Simulation summary

rutile stannic oxide, Os atom occupying a Sn lattice site (Os_Sn), charge +2, atom: Sn with 6 O at 2.04 to 2.25 Å, 3.8 Å from the defect by HSE06 ΔSCF on r2SCAN geometries (remark: such values missed their lab check, which had only other elements) -> change in tin 3d binding energy from its perfect-crystal value 0.77 eV